{"formula": "Cu2InGaTe2Se2", "sg": "C2", "case": "magnesium-for-indium substitution (MgIn)", "xc": "r²SCAN+rVV10 with HSE06 band edges", "transition level ε(0/−) measured from the VBM [eV]": 0.03, "transition level ε(0/−) measured down from the CBM [eV]": 0.94}
{"formula": "HfRhGa", "sg": "P-62m", "xc": "DFT-r2SCAN", "Fermi-level density of states g(EF) in the presence of SOC [per eV per atom]": 0.65}
{"formula": "MoSb", "sg": "P4/nmm", "xc": "r²SCAN+rVV10", "single-layer strain on separation from the parent crystal [%]": -1.2, "d_interlayer (bulk) [Å]": 8.05, "closest interlayer contact distance [Å]": 3.85}
{"formula": "4H-silicon carbide", "case": "boron-oxygen pair (BC–OC)", "xc": "DFT-r2SCAN", "binding energy Eb (B_C^{-} + O_C^{2+} ⇌ (B_C-O_C)^{+}, positive = bound) [eV]": 1.07, "binding energy Eb (B_C^{-} + O_C^{+} ⇌ (B_C-O_C)^{0}, positive = bound) [eV]": 0.72, "binding energy Eb (B_C^{-} + O_C^{0} ⇌ (B_C-O_C)^{-}, positive = bound) [eV]": 0.43}
{"formula": "PrB3O6", "sg": "C2/c", "case": "(10-1) surface, ending in 2 O over B, from the bulk band edges", "xc": "DFT-HSE06", "remark": "4f levels left out", "ionization potential [eV]": 7.8}
{"formula": "inverse spinel zinc orthostannate", "sg": "Imma", "case": "oxygen monovacancy (VO), Wyckoff site 8h, x = 0, y = 0.02, z = 0.23, growth conditions giving the lowest defect formation energy", "xc": "r²SCAN with HSE06 band edges", "remark": "further charges may be stable", "E_form (EF at midgap) [eV]": 0.24}
{"formula": "Hf2Co3Si4", "sg": "Pbcn", "case": "(100) slab, a half-occupied layer of Co termination above Si", "xc": "DFT-r2SCAN", "electron work function [eV]": 4.2}
{"formula": "beta-thorium(IV) chloride", "case": "oxygen-for-chlorine substitution (OCl), at the chemical potential limit most favorable to the defect", "xc": "r²SCAN+rVV10 with HSE06 band edges", "E_form (EF at midgap) [eV]": 0.60}
{"formula": "Nb5N6", "sg": "P63/mcm", "case": "silicon dissolved at low concentration", "xc": "DFT-r2SCAN", "remark": "it replaces Nb; with a chemical potential of -1.92 eV for the replaced atom", "enthalpy of solution from the pure element [eV]": 0.13}
{"formula": "tetragonal yttrium niobate", "case": "fluorine-for-oxygen substitution (FO), at the chemical potential limit most favorable to the defect", "xc": "r²SCAN with HSE06 band edges", "defect formation energy at the valence band maximum (q = +1) [eV]": -3.05, "defect formation energy at the valence band maximum (q = 0) [eV]": 1.08}
{"formula": "TbFe2Si2", "sg": "I4/mmm", "case": "(103) surface, ending in Fe over Si", "xc": "DFT-r2SCAN", "γ_surf [J m⁻²]": 1.6}
{"formula": "ZnBe2S3", "sg": "Fdd2", "case": "zinc on the beryllium site (ZnBe), Wyckoff 8a (0, 0, 0.5), at the chemical potential limit that most favors the defect", "xc": "r²SCAN with HSE06 band edges", "E_form (EF at midgap) [eV]": 0.03}
{"formula": "chalcopyrite zinc germanium arsenide", "sg": "I-42d", "case": "zinc on the germanium site (ZnGe)", "xc": "r²SCAN with HSE06 band edges", "remark": "further charges may be stable", "number of unpaired spins in charge state 0": 0.00, "number of unpaired spins in charge state -1": 1, "number of unpaired spins in charge state -2": 0.00}
{"formula": "Mg3PdGa3", "sg": "C2/m", "case": "(100) slab, a half-occupied layer of Mg termination above Pd", "xc": "DFT-r2SCAN", "Mg surface-atom displacement along the outward normal, referenced to the slab center [Å]": -0.06}
{"formula": "ordered HgTe0.2Se0.8", "sg": "P3m1", "case": "(10-11) slab, Te termination above Hg, Te and Hg", "xc": "r²SCAN+rVV10", "electron work function [eV]": 5.1}
{"formula": "AgPtO2", "sg": "P2/m", "case": "oxygen monovacancy (VO), Wyckoff position 2m (0.27, 0, 0.37)", "xc": "r²SCAN with HSE06 band edges", "transition level ε(0/−) measured from the VBM [eV]": 1.02, "transition level ε(0/−) measured down from the CBM [eV]": 0.64, "transition level ε(−/2−) measured from the VBM [eV]": 1.56, "transition level ε(−/2−) measured down from the CBM [eV]": 0.10}
{"formula": "SrAuSn2", "sg": "Cmcm", "case": "(001) slab, SrAuSn2 termination above SrAuSn2", "xc": "DFT-r2SCAN", "Sr surface-atom displacement along the outward normal, referenced to the slab center [Å]": -0.15, "Au surface-atom displacement along the outward normal, referenced to the slab center [Å]": -0.27}
{"formula": "La2Ni4GaSb3", "sg": "P-4m2", "xc": "DFT-r2SCAN", "formation energy per atom [eV per atom]": -0.8}
{"formula": "cubic lanthanum titanium trioxide", "xc": "r²SCAN+U", "local magnetic moment on La [μB]": 0.11, "local magnetic moment on Ti [μB]": 0.53, "measured": "LaTiO3 (orthorhombic, Pnma): ordered moment 0.45 μB (for Ti, 10 K)"}
{"formula": "Co2FeGa0.25Si0.75", "sg": "Fm-3m", "case": "substitutionally disordered alloy", "xc": "DFT-r2SCAN", "mean nearest-neighbor Co–Ga bond distance [Å]": 2.47, "mean nearest-neighbor Co–Si bond distance [Å]": 2.42}
{"formula": "Ba2Ir3O9", "sg": "I23", "case": "(110) slab, O termination above O and Ir and, on the other side, O termination above Ir", "xc": "DFT-r2SCAN", "surface energy γ̄ (mean of top and bottom surfaces) [J m⁻²]": 1.07, "isotropic part of the mean tensile surface stress [N/m]": 0.6}
{"formula": "Mo2SbS2", "sg": "P21/m", "case": "(001) slab, S termination above Sb", "xc": "DFT-r2SCAN", "electron work function [eV]": 5.2}
{"formula": "Ca2Zr3O8", "sg": "C2/m", "case": "aluminum-for-zirconium substitution (AlZr), site at 0 0 0, multiplicity 2, Wyckoff letter a", "xc": "r²SCAN with HSE06 band edges", "remark": "further charges may be stable", "emission FWHM at 300 K for electron capture in charge state 0 [eV]": 0.76}
{"formula": "low quartz (silicon dioxide)", "case": "carbon-vacancy pair (CSi–VO)", "xc": "DFT-r2SCAN", "transition level ε(−/2−) measured from the VBM [eV]": 6.69}